First-principles data

Task: estimate the r2SCAN result for substitutional N at the O site in a-InGaZnO with In:Ga:Zn = 3:2:1 (O site originally coordinated by two Ga (1.98, 2.11 Å) and two In (2.12, 2.19 Å), Fermi level at the CBM, relative to ½N$_2$ and ½O$_2$) (remark: a learned potential made the glass; not checked against measurements, and a related check on crystals missed; a single hole may be bound too weakly; one site in one model).
Answer: defect formation energy, q = 0 4.76 eV

Q: What does rev-vdW-DF2 give for atomic Si adsorbed on Si-terminated CoSi2(111) precovered with 16.1 Si per nm² (surface cell area 1.12 nm²) (remark: this method missed its lab check on clean surfaces)?
A: The reaction energy of formation from gaseous SiH$_4$ and gaseous H$_2$ is 0.26 eV and the change in E$_{ads}$ with respect to the pristine surface (positive = less strongly bound) is 0.53 eV.

Q: What does HSE06 (relaxed in HSE06) give for substitutional N at the O site in a-InGaZnO with In:Ga:Zn = 1:4:1 (site: O, original coordination: 2 Ga (1.87, 2.10 Å) + 1 In (2.18 Å), Fermi level: CBM, reference states: ½N$_2$ and ½O$_2$) (remark: a learned potential made the glass; not checked against measurements, and a related check on crystals missed; one site in one model)?
A: The defect formation energy, q = +1 is 5.85 eV, the defect formation energy, q = 0 is 4.29 eV and the defect formation energy, q = -1 is 3.90 eV.

Q: What does optB88-vdW//rev-vdW-DF2 give for the cyclo[C(CH$_2$CH$_3$)CH$_2$CHCHCHCH] surface species on molybdenum (321) (remark: the same calculation in rev-vdW-DF2 missed its lab check)?
A: The reaction energy of formation from gaseous CH$_4$ and gaseous H$_2$ is 5.00 eV.

Q: What does r²SCAN+rVV10//rev-vdW-DF2 give for the SiH$_3$SiH$_2$ adsorbate on Ru(10$\bar{1}$5) (remark: the same calculation in rev-vdW-DF2 missed its lab check; an adsorbate has partly split; some starts fell apart, so it may be short-lived)?
A: The reaction energy of formation from gaseous SiH$_4$ and gaseous H$_2$ is -4.65 eV.

Q: What does r²SCAN+rVV10//rev-vdW-DF2 give for the CH$_2$C(O)CHCHCHCH adsorbate on Ir(211) (remark: the same calculation in rev-vdW-DF2 missed its lab check)?
A: The formation energy (gas-phase references: CH$_4$, H$_2$O, H$_2$) is 4.63 eV.

Q: What does r2SCAN give for an O vacancy near the interface of Hf$_{0.5}$Zr$_{0.5}$O$_2$/SiO$_2$ on the (001) surface of Si (0.4 Å into the amorphous SiO2 from interface 3, the second interface of SiO2 with Hf0.5Zr0.5O2, at a site bonded to 1 Hf + 1 Si + 1 Zr, Fermi level at the VBM of Si, against O2 molecules) (remark: one site in one model; not converged with the cell's size; not checked against measurements)?
A: The formation energy (q = +2) is 6.62 eV and the formation energy (q = +1) is 7.11 eV.

Task: estimate the RPBE//rev-vdW-DF2 result for CCHCC adsorbed on Rh(211) (remark: the same calculation in rev-vdW-DF2 missed its lab check).
Answer: reaction energy of formation from gaseous CH$_4$ and gaseous H$_2$ 6.43 eV

Q: What does r²SCAN+rVV10//rev-vdW-DF2 give for CH$_3$CNCH$_3$ on the Si-terminated IrSi(011) surface (axes b < a < c) (remark: the same calculation in rev-vdW-DF2 missed its lab check)?
A: The formation energy (gas-phase references: CH$_4$, NH$_3$, H$_2$) is 1.94 eV.

Q: What does rev-vdW-DF2 give for cyclo[C(CH2CH3)CH2CH2CH2CH2] adsorbed on Ni/Si-terminated NiSi(111) (remark: this method missed its lab check)?
A: The reaction energy of formation from gaseous CH$_4$ and gaseous H$_2$ is 4.00 eV.

Q: What does HSE06 give for O interstitial defect in amorphous In$_2$O$_3$ (at a site where it rests at charge 0 as a peroxide ion, with O bonded to In at 2.21 Å, In at 2.45 Å, In at 2.57 Å, and O bonded to In at 2.18 Å, In at 2.23 Å, Fermi level at the conduction band minimum, against ½O2) (remark: a learned potential made the glass; not checked against measurements, and a related check on crystals missed; one site in one model)?
A: The defect formation energy, q = 0 is 0.26 eV and the defect formation energy, q = -2 is -0.57 eV.

Q: What does r²SCAN+rVV10//rev-vdW-DF2 give for the adsorbed acetylacetonato complex AlH(acac) on Co(0001) (acac: acetylacetonate) (remark: the same calculation in rev-vdW-DF2 missed its lab check)?
A: The reaction energy to form it from solid aluminum and gaseous CH$_4$, H$_2$O and H$_2$ is 2.47 eV.

Q: What does DD-PBE0 give for substitutional F at the O site in amorphous InGaZnO$_4$ quenched at 270 K/ps (O site with d(O–Ga) = 1.87 Å, d(O–Zn) = 2.03, 2.05 Å and d(O–In) = 2.26 Å in the defect-free cell, ε$_F$ at CBM, μ = ½E(F$_2$) and ½E(O$_2$)) (remark: a learned potential made the glass; not checked against measurements; one site in one model; includes a lasting rearrangement of the glass)?
A: The defect formation energy, q = +1 is -0.26 eV and the defect formation energy, q = -1 is -0.10 eV.

Task: estimate the HSE06 (relaxed in HSE06) result for substitutional F at the O site in a-InGaZnO with In:Ga:Zn = 4:1:1 (where the host O had bonds of 1.96 Å to Zn and 2.09, 2.14 and 2.20 Å to In, Fermi level at the bottom of the conduction band, with respect to 1/2 F$_2$ and 1/2 O$_2$) (remark: a learned potential made the glass; not checked against measurements; one site in one model).
Answer: defect formation energy, q = +1 -1.21 eV and defect formation energy, q = -1 1.51 eV

Task: estimate the RPBE//rev-vdW-DF2 result for CHC/Mo$_3$Si(110) (Si-terminated) (remark: the same calculation in rev-vdW-DF2 missed its lab check).
Answer: reaction energy of formation from gaseous CH$_4$ and gaseous H$_2$ 3.57 eV

Q: What does RPBE//rev-vdW-DF2 give for SiC on Al/Rh-terminated RhAl(110) (remark: the same calculation in rev-vdW-DF2 missed its lab check)?
A: The formation energy (gas-phase references: CH$_4$, SiH$_4$, H$_2$) is 2.64 eV.

Task: estimate the r²SCAN+rVV10//rev-vdW-DF2 result for the W(CH$_3$)$_3$(CH) adsorbate on W(110) (remark: the same calculation in rev-vdW-DF2 missed its lab check).
Answer: formation energy relative to W(s), CH$_4$(g) and H$_2$(g) 1.51 eV

Q: What does rev-vdW-DF2 give for Mo((CH3)3CN)2(HN(CH3)2)(NH) adsorbed on Mo/N-terminated β-Mo2N(001) (remark: this method missed its lab check)?
A: The reaction energy to form it from solid molybdenum and gaseous CH$_4$, NH$_3$ and H$_2$ is 4.08 eV.

Task: estimate the optB88-vdW//rev-vdW-DF2 result for CH$_3$NCH$_2$CHN(CH$_2$)CH$_3$ on Co/Si-terminated CoSi(100) (remark: the same calculation in rev-vdW-DF2 missed its lab check).
Answer: formation energy (gas-phase references: CH$_4$, NH$_3$, H$_2$) 4.13 eV

Q: What does optB88-vdW//rev-vdW-DF2 give for N(CH$_3$)$_2$ on the Si-terminated (021) facet of TiSi$_2$ in the C49 structure (axis convention a < c < b) (remark: the same calculation in rev-vdW-DF2 missed its lab check)?
A: The formation energy (gas-phase references: CH$_4$, NH$_3$, H$_2$) is 0.61 eV.